Simulation summary

With r²SCAN, we obtain for amorphous Zr$_{63}$N$_{37}$ (remark: a learned potential made the glass; some cells are partly ordered; this method failed its lab check) a total thermal conductivity (600 K) of 6.24 W/(m K).
Calculations on amorphous Cu58Mo42 with r²SCAN (remark: a learned potential made the glass; the alloy has partly unmixed; some cells are partly ordered; this method failed its lab check) yield a total thermal conductivity (600 K) of 12.8 W/(m K).
With r²SCAN, we obtain for amorphous W$_{64}$Nb$_{36}$ (remark: a learned potential made the glass; some cells are partly ordered; this method failed its lab check) a total thermal conductivity (100 K) of 2.50 W/(m K), a total thermal conductivity (150 K) of 3.57 W/(m K), a total thermal conductivity (200 K) of 4.60 W/(m K), a total thermal conductivity (250 K) of 5.61 W/(m K), a total thermal conductivity (400 K) of 8.61 W/(m K) and a total thermal conductivity (500 K) of 10.6 W/(m K).
Calculations on amorphous Ta62Cu23Ir8Pt7 with r²SCAN (remark: a learned potential made the glass; some cells are partly ordered; this method failed its lab check) yield a total thermal conductivity (100 K) of 1.95 W/(m K), a total thermal conductivity (150 K) of 2.75 W/(m K), a total thermal conductivity (200 K) of 3.52 W/(m K), a total thermal conductivity (250 K) of 4.29 W/(m K), a total thermal conductivity (400 K) of 6.58 W/(m K) and a total thermal conductivity (500 K) of 8.14 W/(m K).
With r²SCAN, we obtain for amorphous Ni$_{59}$Zr$_{34}$Cu$_{7}$ (remark: a learned potential made the glass; this method failed its lab check) a total thermal conductivity (100 K) of 2.00 W/(m K), a total thermal conductivity (150 K) of 2.82 W/(m K), a total thermal conductivity (200 K) of 3.58 W/(m K), a total thermal conductivity (250 K) of 4.33 W/(m K), a total thermal conductivity (400 K) of 6.55 W/(m K) and a total thermal conductivity (500 K) of 8.04 W/(m K).
With r²SCAN, we obtain for amorphous W$_{51}$Y$_{20}$P$_{17}$Al$_{12}$ (remark: a learned potential made the glass; the alloy has partly unmixed; this method failed its lab check) a total thermal conductivity (600 K) of 6.89 W/(m K).
Calculations on amorphous W$_{50}$N$_{39}$Si$_{11}$ with r²SCAN (remark: a learned potential made the glass; this method failed its lab check) yield a total thermal conductivity (100 K) of 1.09 W/(m K), a total thermal conductivity (150 K) of 1.53 W/(m K), a total thermal conductivity (200 K) of 1.94 W/(m K), a total thermal conductivity (250 K) of 2.36 W/(m K), a total thermal conductivity (400 K) of 3.62 W/(m K) and a total thermal conductivity (500 K) of 4.49 W/(m K).
With r²SCAN, we obtain for amorphous Ca70Zr20Mg5P5 (remark: a learned potential made the glass; the alloy has partly unmixed; this method failed its lab check) a total thermal conductivity (600 K) of 11.9 W/(m K).
With r²SCAN, we obtain for amorphous W$_{71}$Ni$_{29}$ (remark: a learned potential made the glass; some cells are partly ordered; this method failed its lab check) a total thermal conductivity (100 K) of 2.32 W/(m K), a total thermal conductivity (150 K) of 3.29 W/(m K), a total thermal conductivity (200 K) of 4.21 W/(m K), a total thermal conductivity (250 K) of 5.12 W/(m K), a total thermal conductivity (400 K) of 7.81 W/(m K) and a total thermal conductivity (500 K) of 9.62 W/(m K).
Calculations on amorphous Zr$_{67}$W$_{28}$Ir$_{5}$ with r²SCAN (remark: a learned potential made the glass; some cells are partly ordered; this method failed its lab check) yield a total thermal conductivity (600 K) of 10.5 W/(m K).
Calculations on amorphous Ni$_{50}$Y$_{50}$ with r²SCAN (remark: a learned potential made the glass; this method failed its lab check) yield a total thermal conductivity (600 K) of 8.30 W/(m K).
With r²SCAN, we obtain for amorphous N$_{50}$Ta$_{36}$Si$_{14}$ (remark: a learned potential made the glass; this method failed its lab check) a total thermal conductivity (600 K) of 2.67 W/(m K).
Calculations on amorphous La$_{44}$Ca$_{30}$Ti$_{26}$ with r²SCAN (remark: a learned potential made the glass; the alloy has partly unmixed; this method failed its lab check) yield a total thermal conductivity (600 K) of 8.07 W/(m K).
Calculations on amorphous W$_{77}$Zr$_{13}$B$_{10}$ with r²SCAN (remark: a learned potential made the glass; this method failed its lab check) yield a total thermal conductivity (600 K) of 10.2 W/(m K).
With r²SCAN, we obtain for amorphous Zr50N35Ta10Si5 (remark: a learned potential made the glass; this method failed its lab check) a total thermal conductivity (600 K) of 6.19 W/(m K).
With r²SCAN, we obtain for amorphous Ni$_{68}$Ti$_{12}$Ta$_{11}$N$_{9}$ (remark: a learned potential made the glass; this method failed its lab check) a total thermal conductivity (100 K) of 2.01 W/(m K), a total thermal conductivity (150 K) of 2.86 W/(m K), a total thermal conductivity (200 K) of 3.65 W/(m K), a total thermal conductivity (250 K) of 4.41 W/(m K), a total thermal conductivity (400 K) of 6.68 W/(m K) and a total thermal conductivity (500 K) of 8.21 W/(m K).
With r²SCAN, we obtain for amorphous Zr$_{51}$Mo$_{49}$ (remark: a learned potential made the glass; this method failed its lab check) a total thermal conductivity (600 K) of 12.0 W/(m K).
Calculations on amorphous W$_{70}$N$_{30}$ with r²SCAN (remark: a learned potential made the glass; this method failed its lab check) yield a total thermal conductivity (600 K) of 8.23 W/(m K).
Calculations on amorphous Ti$_{39}$Zr$_{32}$W$_{29}$ with r²SCAN (remark: a learned potential made the glass; some cells are partly ordered; this method failed its lab check) yield a total thermal conductivity (100 K) of 2.09 W/(m K), a total thermal conductivity (150 K) of 2.97 W/(m K), a total thermal conductivity (200 K) of 3.82 W/(m K), a total thermal conductivity (250 K) of 4.66 W/(m K), a total thermal conductivity (400 K) of 7.20 W/(m K) and a total thermal conductivity (500 K) of 8.90 W/(m K).
With r²SCAN, we obtain for amorphous Cu63N16Ti14Ni7 (remark: a learned potential made the glass; the alloy has partly unmixed; some cells are partly ordered; this method failed its lab check) a total thermal conductivity (600 K) of 11.9 W/(m K).
Calculations on amorphous Ta62Nb23B8Pd7 with r²SCAN (remark: a learned potential made the glass; this method failed its lab check) yield a total thermal conductivity (600 K) of 10.8 W/(m K).
Calculations on amorphous N$_{28}$Ti$_{28}$Mg$_{23}$Cu$_{21}$ with r²SCAN (remark: a learned potential made the glass; the alloy has partly unmixed; some cells are partly ordered; this method failed its lab check) yield a total thermal conductivity (100 K) of 1.35 W/(m K), a total thermal conductivity (150 K) of 1.93 W/(m K), a total thermal conductivity (200 K) of 2.48 W/(m K), a total thermal conductivity (250 K) of 3.01 W/(m K), a total thermal conductivity (400 K) of 4.58 W/(m K) and a total thermal conductivity (500 K) of 5.65 W/(m K).
Calculations on amorphous Ni55Hf25Zr20 with r²SCAN (remark: a learned potential made the glass; this method failed its lab check) yield a total thermal conductivity (600 K) of 8.91 W/(m K).
Calculations on amorphous Mo50Nb32Ni18 with r²SCAN (remark: a learned potential made the glass; some cells are partly ordered; this method failed its lab check) yield a total thermal conductivity (100 K) of 2.80 W/(m K), a total thermal conductivity (150 K) of 3.98 W/(m K), a total thermal conductivity (200 K) of 5.08 W/(m K), a total thermal conductivity (250 K) of 6.16 W/(m K), a total thermal conductivity (400 K) of 9.40 W/(m K) and a total thermal conductivity (500 K) of 11.6 W/(m K).
Calculations on amorphous Zr$_{50}$Nb$_{29}$Ta$_{21}$ with r²SCAN (remark: a learned potential made the glass; some cells are partly ordered; this method failed its lab check) yield a total thermal conductivity (600 K) of 12.2 W/(m K).
Calculations on amorphous Ti$_{55}$N$_{25}$Si$_{20}$ with r²SCAN (remark: a learned potential made the glass; this method failed its lab check) yield a total thermal conductivity (600 K) of 7.40 W/(m K).
With r²SCAN, we obtain for amorphous Zr$_{64}$Cu$_{36}$ (remark: a learned potential made the glass; this method failed its lab check) a total thermal conductivity (100 K) of 1.99 W/(m K), a total thermal conductivity (150 K) of 2.79 W/(m K), a total thermal conductivity (200 K) of 3.57 W/(m K), a total thermal conductivity (250 K) of 4.33 W/(m K), a total thermal conductivity (400 K) of 6.66 W/(m K) and a total thermal conductivity (500 K) of 8.24 W/(m K).
With r²SCAN, we obtain for amorphous Mg$_{70}$Cu$_{24}$Ag$_{6}$ (remark: a learned potential made the glass; this method failed its lab check) a total thermal conductivity (100 K) of 4.00 W/(m K), a total thermal conductivity (150 K) of 5.74 W/(m K), a total thermal conductivity (200 K) of 7.37 W/(m K), a total thermal conductivity (250 K) of 8.95 W/(m K), a total thermal conductivity (400 K) of 14.1 W/(m K) and a total thermal conductivity (500 K) of 18.1 W/(m K).
Calculations on amorphous Mo58Cu23Zr19 with r²SCAN (remark: a learned potential made the glass; this method failed its lab check) yield a total thermal conductivity (600 K) of 12.1 W/(m K).
With r²SCAN, we obtain for amorphous Ni50B38Ta12 (remark: a learned potential made the glass; this method failed its lab check) a total thermal conductivity (100 K) of 1.78 W/(m K), a total thermal conductivity (150 K) of 2.55 W/(m K), a total thermal conductivity (200 K) of 3.28 W/(m K), a total thermal conductivity (250 K) of 4.00 W/(m K), a total thermal conductivity (400 K) of 6.07 W/(m K) and a total thermal conductivity (500 K) of 7.42 W/(m K).
With r²SCAN, we obtain for amorphous Ni$_{45}$Hf$_{31}$P$_{24}$ (remark: a learned potential made the glass; this method failed its lab check) a total thermal conductivity (100 K) of 1.32 W/(m K), a total thermal conductivity (150 K) of 1.85 W/(m K), a total thermal conductivity (200 K) of 2.37 W/(m K), a total thermal conductivity (250 K) of 2.87 W/(m K), a total thermal conductivity (400 K) of 4.36 W/(m K) and a total thermal conductivity (500 K) of 5.36 W/(m K).
With r²SCAN, we obtain for amorphous W$_{70}$B$_{30}$ (remark: a learned potential made the glass; this method failed its lab check) a total thermal conductivity (100 K) of 1.94 W/(m K), a total thermal conductivity (150 K) of 2.77 W/(m K), a total thermal conductivity (200 K) of 3.57 W/(m K), a total thermal conductivity (250 K) of 4.37 W/(m K), a total thermal conductivity (400 K) of 6.77 W/(m K) and a total thermal conductivity (500 K) of 8.38 W/(m K).